Calculated properties

crystal & system & method & remark & result \\
\hline
beta-ZrF$_{4}$ (-111) & ligand transfer F* + In(CH3)3 → CH3* + InF(CH3)2, which hands CH3 to a top Zr atom (originally bonded to 6 F), 1.80 nm² cell & r2SCAN+rVV10 & this method missed its lab check on barriers; a higher saddle may lie on the way; a ligand has nearly transferred in the adsorbed state; a lower path may exist; the barrier may be largely the molecule's release from another site; the saddle may be that of another motion & reaction barrier with respect to the adsorbed reactant 0.59 eV \\
amorphous SnO2 & reaction Sn-O + H2 → Sn-H + H-O of one molecule with one Sn-O bond, at the bond with the lowest transition state found & r2SCAN+rVV10 & barely checked against measurements; a learned potential made the glass; probably about 0.2 eV too low, to judge by coupled cluster on molecules; the search is unsure in glasses with a metal; reducing the cations instead may be far more favourable; the attacked bond doesn't fully break; the H passes by way of another atom & E$_{TS}$ − E(lowest state of the molecule beside the bond) 0.14 eV \\
(0001) surface of β-Si$_{3}$N$_{4}$ with 6.0 NH$_{2}$ nm⁻² and 6.0 NH nm⁻² & etch step (*N)2(*NH)Si(NH2) + HF(g) + H2O(g) → (*N)2(*NH)SiF + H2O(g) + NH3(g) (HF replacing NH2, with H2O as the proton's relay), 1.50 nm² cell & ωB97M-V//r2SCAN+rVV10 & r2SCAN+rVV10 missed its lab check on barriers; a lower path may exist & reaction barrier with respect to the adsorbed reactant 1.08 eV; transition-state energy vs. reactants at infinite separation -0.23 eV; reverse barrier from the adsorbed products 1.59 eV \\
amorphous SiO$_{2}$ (4.1 OH/nm²) & etch step (*O)Si(OH)3 + H2O(g) → *OH + Si(OH)4(g) (H2O breaking the last Si-O back bond, with a neighbouring group of the surface as the proton's relay; once the site has reacted with 1 H2O), at a site where one Si atom starts bonded to O at 1.61, O at 1.62, O at 1.63, O at 1.64 Å, 1.45 nm² cell & RPBE//r2SCAN+rVV10 & r2SCAN+rVV10 missed its lab check on barriers; a higher saddle may lie on the way; one patch of a glass that a learned potential made; one site of one small amorphous model; the surface is metastable, as it has a lower form & reaction barrier with respect to the adsorbed reactant 1.42 eV; overall activation barrier including product desorption (maximum energy increase from any state to a subsequent one) 1.42 eV \\
bromine-passivated Ge(100)-2×1 surface with one bromine atom on each dimer atom & etch step (*Ge)2(*GeBr)GeBr + HF(g) → (*Ge)2(*GeBr)GeF + HBr(g) (HF replacing Br), 1.28 nm² cell & RPBE//r2SCAN+rVV10 & r2SCAN+rVV10 missed its lab check on barriers & reaction barrier measured from the adsorbed initial state 0.91 eV; relative TS energy (separated reactants = 0) 1.20 eV; reverse barrier from the adsorbed products 0.99 eV; overall E$_{a}$ (max. rise from any state to a later one, incl. desorption) 1.20 eV \\
fluorinated wurtzite ZnO(10-10), with 11.9 F per nm² & ligand transfer F* + SiH4 → H* + SiH3F, which hands H to a top Zn atom (originally bonded to 4 F and 1 O), 1.34 nm² cell & r2SCAN+rVV10 & this method missed its lab check on barriers; the surface is metastable, as it has a lower form & reaction barrier with respect to the adsorbed reactant 0.64 eV; transition-state energy vs. reactants at infinite separation 0.28 eV; reverse barrier from the adsorbed products 0.81 eV; overall activation barrier including product desorption (maximum energy increase from any state to a subsequent one) 0.75 eV \\
clean InP(111)A-2×2 & reaction Ga(CH3)3(g) → Ga(CH3)2* + CH3* (dissociative adsorption; Ga(CH3)2 goes to the P atom and CH3 to the In atom) at two bonded surface atoms (bare In and bare P), 1.80 nm² cell & RPBE//r2SCAN+rVV10 & r2SCAN+rVV10 missed its lab check on barriers & activation energy with respect to the adsorbed reactant 0.25 eV; saddle-point energy relative to the separated reactants 0.46 eV; reverse barrier 0.68 eV; overall kinetic barrier (largest cumulative energy climb between any state and a later one) 0.46 eV \\
clean GaP(110) slab & etch step NF3(g) → F (on 1 Ga) + NF2 (on 1 P) (NF3 breaking its N-F bond), 1.25 nm² cell & ωB97M-V//r2SCAN+rVV10 & not checked against measurements & reaction barrier with respect to the adsorbed reactant 0.37 eV; transition-state energy vs. reactants at infinite separation 0.10 eV; reverse barrier 2.46 eV; overall barrier height, max(E$_{j}$ − E$_{i}$) for state j after state i 0.37 eV \\
clean GaAs(110) & reaction Ga(C2H5)3(g) → Ga(C2H5)2* + C2H5* (dissociative adsorption; Ga(C2H5)2 goes to the As atom and C2H5 to the Ga atom) at two top atoms that face each other across a trough (bare Ga and bare As), 1.35 nm² cell & rev-vdW-DF2//r2SCAN+rVV10 & r2SCAN+rVV10 missed its lab check on barriers & activation energy with respect to the adsorbed reactant 0.04 eV; saddle-point energy relative to the separated reactants -1.02 eV; reverse barrier 0.18 eV; overall kinetic barrier (largest cumulative energy climb between any state and a later one) 0.04 eV \\
Rh(111) clean surface & reaction CCTBA → CO* + C11H10Co2O5* (dissociative adsorption), 0.99 nm² cell & RPBE//r2SCAN+rVV10 & r2SCAN+rVV10 missed its lab check on barriers; its electronic state is in doubt; r2SCAN+rVV10's magnetism here may be an artefact & activation energy with respect to the adsorbed reactant 0.02 eV; saddle-point energy relative to the separated reactants -0.75 eV \\
hydroxylated monoclinic ZrO$_{2}$ (-111) with a bridging OH density of 4.5 nm⁻² & reaction O-Zr(OMe)3* + H2O → O-Zr(OH)(OMe)2* + MeOH (co-reactant's ligand exchange; following O-H* + Zr(OMe)4 → O-Zr(OMe)3* + MeOH; the grafted Zr is bonded to two O of the surface), 1.33 nm² cell & HSE06-D3(BJ)//r2SCAN+rVV10 & r2SCAN+rVV10 missed its lab check on barriers; a higher saddle may lie on the way; the barrier may be largely the molecule's release from another site & ΔE‡ relative to the adsorbed reactants 0.94 eV; relative energy of the TS (separated reactants = 0) -0.16 eV; reverse barrier from the adsorbed products 0.33 eV; overall E$_{a}$ (max. rise from any state to a later state, incl. desorption) 1.25 eV \\
Si(100)-(2×1), with one Cl on each dimer atom & etch step (*Si)2(*SiCl)SiCl + Cl(g) → (*Si)(*SiCl)SiCl2 + *Si• (Cl• breaking the Si-Si back bond; biaxially strained by +2%), 1.23 nm² cell & rev-vdW-DF2//r2SCAN+rVV10 & r2SCAN+rVV10 missed its lab check on barriers; a barrierless path may exist; semilocal DFT tends to lower or remove radicals' barriers; the saddle may be that of another motion & reaction barrier with respect to the adsorbed reactant 0.02 eV; reverse barrier 1.14 eV \\